DFT results

compound, symmetry, method, electron effective mass [mₑ]
ordered Hf₀.₇₅Zr₀.₂₅O₂, P-43m, DFT-LDA, 0.91